{"formula": "Y2CuAs2", "sg": "P63/mmc", "case": "(11-20) surface, 6.1 Å film", "xc": "DFT-PBEsol", "vacuum work function [eV]": 3.6}
{"formula": "rhombohedral Ti5Ru2C3", "sg": "R-3m", "case": "neutral C vacancy (site 1 of 2), periodic cell with 40 atoms", "xc": "DFT-r2SCAN", "D(E) averaged from about 0.4 eV below to about 0.4 eV above EF [states/eV per atom]": 0.554}
{"formula": "orthorhombic silver aluminium sulfide (AgAlS2)", "sg": "Pna2_1", "case": "(010) surface, 11.8 Å thick film", "xc": "mBEEF", "EA [eV]": 3.7}
{"formula": "NbIrPb", "sg": "F-43m", "xc": "DFT (LDA)", "volume [Å³/atom]": 20}